When interstitial H near the interface of pseudomorphic Al0.25Ga0.75As on GaAs(001) (7.0 Å into the GaAs from interface 2, bonded to 1 As + 1 Ga at charge +1, bonded to 1 Ga at charge -1) is calculated with hybrid DFT (HSE06) (remark: one site in one model; a metastable level; this method missed its lab check), the Fermi level position above the GaAs VBM where the stable charge state changes between +1 and 0 is 1.24 eV, the CTL (+1/0) depth below the GaAs CBM is 0.01 eV, the Fermi level position above the Al0.25Ga0.75As VBM where the stable charge state changes between +1 and 0 is 1.37 eV and the CTL (+1/0) depth below the Al0.25Ga0.75As CBM is 0.20 eV.

When the Ni_Cu-B_i pair in Cu [Fm-3m] (108-atom host supercell) is calculated with DFT (r2SCAN), the Ni–B distance in the lowest-energy configuration found is 1.84 Å.

When Br/Nb(110) with 6.5 Br atoms nm⁻² adsorbed on the originally clean surface (0.92 nm² surface cell) is calculated with rev-vdW-DF2//r2SCAN+rVV10 (remark: r2SCAN+rVV10 missed its lab check on level shifts), the work function (WF) is 4.20 eV and the change in work function from the unmodified surface is -0.52 eV.

When gaseous Zn(Me-amd)2 (name: bis(N,N'-dimethylacetamidinato)zinc) is calculated with G0W0@ωB97X-D3(BJ)//ωB97X-D3(BJ) (remark: not checked against measurements), the negative of the energy of occupied level 2 relative to vacuum, counted from the highest, degenerate levels grouped is 9.5 eV, the negative of the energy of occupied level 3 relative to vacuum, counted from the highest, degenerate levels grouped is 9.7 eV, the negative of the energy of occupied level 4 relative to vacuum, counted from the highest, degenerate levels grouped is 11.0 eV, the negative of the energy of occupied level 5 relative to vacuum, counted from the highest, degenerate levels grouped is 11.2 eV, the negative of the energy of occupied level 6 relative to vacuum, counted from the highest, degenerate levels grouped is 13.2 eV and the negative of the energy of occupied level 7 relative to vacuum, counted from the highest, degenerate levels grouped is 13.7 eV.

When the reaction Al(N(CH3)2)3* → Al(N(CH3)2)2* + N(CH3)2* on Al/Ni-terminated NiAl(110) precovered with 1.2 iPr-amd per nm² (1.64 nm² cell, iPr-amd: N,N'-diisopropylacetamidinate) is calculated with harmonic transition-state theory on rev-vdW-DF2 (remark: this method missed its lab check on clean surfaces' barriers; may be too fast, as any rise to the separated fragments isn't counted), the log10 kf(200 °C) in s⁻¹ is 4.7, the log10 kf(300 °C) in s⁻¹ is 6.2 and the log10 kf(400 °C) in s⁻¹ is 7.3.

When a Sr_Sb center in BiSbTe3 [P2/m] (ordered alloy, elemental reference states for all atomic chemical potentials) is calculated with hybrid DFT (HSE06) (remark: an unsure finite-size correction; not checked against measurements), the formation energy with the Fermi level at midgap is -3.21 eV, the preferred defect charge q with the electron chemical potential at mid-gap is -1 e and the formation energy (charge -1, Fermi level at VBM) is -2.89 eV.

We ran r2SCAN+rVV10 on t-phase ZrO2 (P42/nmc) doped with 3.12% Al (cation-site basis) and 1.56% H (anion-site basis) (fully relaxed Zr31AlO63H supercell, one special quasi-random structure) and found that its ρ is 6.010 g/cc and its effective IR-active phonon frequency is 221 1/cm.

We ran HISS on Ag on C's site in C [Fd-3m] (net spin 3 μB at charge 0 and 2 μB at charge -1) (remark: the spin is unsure; such values missed their lab check) and found that its emission bandwidth at 0 K for electron capture by a center of charge 0 is 0.18 eV and its PL band width W(0 K) for hole capture by the -1 state is 0.16 eV.

We ran HISS on H interstitial near the Si3N4–Si(111) interface (0.9 Å into the amorphous Si3N4 from interface 1, bonded to 1 N at charge +1, bonded to 1 N at charge -1, Fermi level at the VBM of Si, against H2 molecules) (remark: one site in one model; not checked against measurements) and found that its formation energy of the defect with charge q = +1 is -1.48 eV.

We ran r2SCAN with semicore states on a Ga atom (bonded to 5 O at 1.84 to 2.11 Å) in In-Ga-Zn oxide (amorphous, 1:4:1 metal atomic ratio) (defect-free, melt-quenched sample 6) (remark: such values missed their lab check; a learned potential made the glass) and found that its ⁷¹Ga quadrupolar coupling constant C_Q is 20.5 MHz.

We ran G0W0@ωB97X-D3(BJ)//ωB97X-D3(BJ) on gaseous EtC≡CEt (name: 3-hexyne) and found that its negative of the energy of occupied level 7 relative to vacuum, counted from the highest, degenerate levels grouped is 16.5 eV.

We ran harmonic transition-state theory on rev-vdW-DF2 on the conversion of adsorbed MoI2 and adsorbed hydrogen into adsorbed MoI and adsorbed HI on Mo(111) (remark: this method missed its lab check on barriers) and found that its log10 k_fwd (s⁻¹ per site, unit coverages) at 200 °C is -12.9, its log10 k_fwd (s⁻¹ per site, unit coverages) at 300 °C is -8.4, its log10 k_fwd (s⁻¹ per site, unit coverages) at 400 °C is -5.2 and its log10 of the reverse rate constant in s⁻¹ at 300 °C, per site at unit coverages is 12.4.

We ran LAK on r2SCAN geometries on an O atom (bonded to 3 In; 3.13 Å from the defect) at an O vacancy (charge +2; the missing O was bonded to 2 In and 2 Zn; nearest metals Zn at 2.2 Å, Zn at 2.7 Å, In at 2.8 Å, In at 3.0 Å and Zn at 3.1 Å) in amorphous In-Zn oxide (In:Zn = 1:2) (remark: such values missed their lab check; a learned potential made the glass) and found that its nuclear quadrupole coupling constant C_Q of ¹⁷O is 4.25 MHz.

We ran TASK on an As vacancy near the Al2O3/GaAs(001) interface with As termination (3.6 Å into the GaAs from interface 1, the upper As-terminated (001) face of GaAs against Al2O3, at a site bonded to 4 Ga) (remark: one site in one model; the defect moves or rebonds away from this site; not converged with the cell's size; the same calculation in HSE06 missed its lab check) and found that its Hubbard U of the defect level, U_eff, with q = -1 as the middle charge state is 0.43 eV and its Hubbard U of the defect level, U_eff, with q = -2 as the middle charge state is 0.11 eV.

We ran HSE06 on r2SCAN geometries on the F-43m BP host with silicon incorporated at 1.56% of the phosphorus lattice positions (6.7×10²⁰ cm⁻³) (periodic neutral impurities, r2SCAN lattice of the undoped host, spin-orbit coupling neglected) (remark: this method missed its lab check) and found that its optical effective mass of the valence-band holes is 0.413 mₑ and its ωp (unscreened) is 1.49 eV.

We ran transition-state theory on r2SCAN+rVV10 on the etch step (*Si)2(*SiH)Si(NH2) + HF(g) + HF(g) → (*Si)2SiF(NH2) + *SiH2 + HF(g) (HF breaking the Si-Si dimer bond, with a second HF as the proton's relay) on (2×1)-reconstructed Si(100) surface with one NH2/H pair on every dimer and all NH2 on the same side of the row (1.18 nm² surface cell) (remark: this method missed its lab check on barriers; a higher saddle may lie on the way; the relay never takes the proton) and found that its log10 of the rate constant in s⁻¹ for reaction from the adsorbed state at 25 °C is -16.0, its log10 of the rate constant in s⁻¹ for reaction from the adsorbed state at 250 °C is -2.9 and its log10 of the rate constant in s⁻¹ for reaction from the adsorbed state at 600 °C is 4.3.

When Ca single atom on pristine 1H-phase MoSe2 monolayer, free-standing (adsorption site, 81-atom periodic sheet) is calculated with r2SCAN+rVV10 (remark: the spin state depends on the k-mesh), the absolute HOMO level on the vacuum scale, atom side is -3.67 eV and the LUMO level, with the atom-side vacuum level as zero is -3.59 eV.

We ran hybrid DFT (HSE06) on Lu on Hf's site next to a vacancy of O in monoclinic HfO2 [P21/c] (on the O site with 3 Hf neighbours at a mean 2.08 Å, net spin 0 μB at charge +1 and 1 μB at charge 0, in a metastable form at charge 0) (remark: such energies were too low in their lab check) and found that its vertical emission energy for recombination of a conduction band electron with the defect in charge state +1 is 0.43 eV and its vertical absorption energy for exciting an electron from the defect at charge 0 to the conduction band is 3.06 eV.

We ran hybrid DFT (HSE06) on interstitial H in zinc-blende ZnSe [F-43m] (net spin 1 μB at charge 0 and 0 μB at charge -1) (remark: one charge is never the lowest (negative U); such barriers missed their lab check, and real ones can be far lower) and found that its electron capture barrier Eb (classical, CCD, initial charge state q = 0) is 0.04 eV, its non-radiative electron-capture barrier by Marcus theory, starting from charge state 0 is 0.03 eV and its Marcus-theory energy barrier to hole capture, initial charge -1 is 0.02 eV.

We ran PBEsol ΔSCF on r2SCAN geometries on a vanadium atom occupying a Si lattice site neighboring interstitial C in 4H-SiC (4H polytype, charge -1, on the Si site with 4 C at 1.88 to 1.89 Å and the C site with 4 Si at 1.89 Å, atom: C with 3 Si at 1.81 to 1.83 Å and 1 V at 2.01 Å, 2.0 Å from the defect) (remark: such values missed their lab check) and found that its C 1s core-level shift relative to the same site in the perfect crystal is -1.28 eV and its C 1s BE shift referenced to the mean over C sites in the pristine host is -1.30 eV.

We ran hybrid DFT (HSE06) on I on C's site in B4C [Cm] (on the 2a site with 4 B neighbours at a mean 1.56 Å) (remark: this charge state isn't settled) and found that its shortest I–B separation, defect charge -3 is 2.06 Å and its I dopant offset from the lattice site at q = -3 is 0.57 Å.

When the transition state of the gas-phase ligand metathesis of NbF5 with GeH4 yielding NbHF4 and GeH3F (singlet reaction channel) is calculated with ωB97X-D3(BJ), the interatomic distance R(Nb-F) of the cleaving bond is 2.07 Å, the Mayer bond index of the breaking Nb···F bond is 0.44, the interatomic distance R(Ge-H) of the cleaving bond is 1.83 Å, the Mayer bond index of the breaking Ge···H bond is 0.33, the distance between the Nb and H atoms of the bond being made is 1.86 Å and the Mayer bond order of the forming Nb-H bond is 0.61.

When the F_O-Si_Zr complex in m-ZrO2 (q = -1, 4-fold coordinated O site, host O–Zr bond lengths 2.15–2.27 Å) is calculated with DFT (r2SCAN) (remark: such values missed their lab check, which had only other elements), the initial-state shift in Zr 3d core-electron binding energy (ΔCEBE) from its perfect-crystal value, for a single atom 2.9 Å from the defect center is -0.03 eV, the initial-state shift in Zr 3d core-electron binding energy (ΔCEBE) from its perfect-crystal value, for a single atom 3.0 Å from the defect center is -0.08 eV, the initial-state shift in Zr 3d core-electron binding energy (ΔCEBE) from its perfect-crystal value, for a single atom 3.1 Å from the defect center is -0.13 eV, the initial-state Zr 3d core-level binding-energy shift relative to the perfect crystal, averaged over 2 atoms 3.9 Å from the defect center is -0.31 eV, the initial-state shift in Zr 3d core-electron binding energy (ΔCEBE) from its perfect-crystal value, for a single atom 4.0 Å from the defect center is -0.13 eV and the initial-state shift in Zr 3d core-electron binding energy (ΔCEBE) from its perfect-crystal value, for a single atom 4.1 Å from the defect center is -0.33 eV.

When magnesium cluster (n = 4) on a bare TiN(100) substrate (most stable configuration found, no reaction with the surface) is calculated with DFT (PBEsol) (remark: the same calculation in r2SCAN+rVV10 missed its lab check; a larger cell may hold a lower, longer shape), the per-atom dissociation energy of the supported cluster into isolated adatoms is 0.61 eV, the energy required to detach a single atom from the cluster onto the bare surface as an isolated adatom is 1.12 eV, the energy per atom relative to the bulk metal is 0.38 eV, the average binding energy per atom of the supported cluster, free-atom reference (positive = bound) is 1.33 eV and the energy required to break up into separate 2- and 2-atom clusters on the surface is 1.34 eV.